DFT results

DFT (r2SCAN) run on AlFeMnO4 [Pnma] finished: magnetic moment = 0.00 μB per atom
PBE+U run on Fe2Li5Ni3O10 [P-1] finished: magnetic moment = 0.65 μB per atom
DFT (r2SCAN) run on MoCo [R-3m] (remark: not the ground state) finished: magnetic moment = 0.80 μB per atom
DFT-PBEsol run on AlCMn3 [Pm-3m], magnetic ordering: ferromagnetic finished: magnetic moment = 0.77 μB per atom [lab value: AlCMn3 (Pm-3m): saturation moment per atom = 0.756 μB]
TPSS run on Co2IrRh [Cm], ε_[010] = +2%, uniaxial finished: magnetic moment = 0.74 μB per atom
vdW-DF run on CaCu5-type LaNi5 [P6/mmm] (remark: doubtful: the smearing may have much effect on the result) finished: magnetic moment = 0.18 μB per atom
WC run on BiLaO6Ru2 [R32] finished: magnetic moment = 0.18 μB per atom
DFT-PBE run on W3Mn3C [Fd-3m] finished: magnetic moment = 0.17 μB per atom